Calculated properties

1. Al3PAs2 (P3m1): PBE0@PBE theoretical direct gap Eg,dir 3.501 eV
2. Sr2PdO3 (Immm), (001) surface, 12.7 Å film: HSE06@PBE theoretical direct gap Eg,dir 2.206 eV
3. rutile SnO2 (P42/mnm), (100) surface, 9.7 Å film: HSE06@PBE theoretical direct gap Eg,dir 2.984 eV; vs measured: SnO2 (P42/mnm): band gap 3.7 eV (n-type)
4. rock-salt KCl (Fm-3m), (001) surface, 6.2 Å film: PBEsol theoretical direct gap Eg,dir 5.018 eV; vs measured: bulk KCl (Fm-3m): band gap 8.7 eV
5. Na2ZnHfO4(010) surface (C2/m), film thickness 6.3 Å: r2SCAN theoretical direct gap Eg,dir 3.068 eV
6. Hf2ZrTiS8 (P2/m), sheet, 3 layers: r2SCAN+rVV10 theoretical direct gap Eg,dir 0.903 eV
7. scheelite HfGeO4(001) surface, film thickness 10.5 Å: PBE theoretical direct gap Eg,dir 3.828 eV
8. MgCdTe2(11-20) surface (P3m1), film thickness 4.6 Å: HSE06@PBE theoretical direct gap Eg,dir 3.326 eV
9. MgZn2O3, (010)-cut slab, thickness ≈ 15 Å, indexed as {110} in the underlying cubic cell: HSE06 theoretical direct gap Eg,dir 3.216 eV
10. Mg2ZnO3(11-20) surface (P-3m1), film thickness 7.5 Å: PBEsol theoretical direct gap Eg,dir 1.229 eV
11. SnSSe (C2/m), nanosheet, 1 monolayer: LDA (VWN) theoretical direct gap Eg,dir 0.937 eV
12. vacancy-ordered double perovskite Rb2SnBr6 (Fm-3m), (111) surface, 6.4 Å film: HSE06 theoretical direct gap Eg,dir 2.775 eV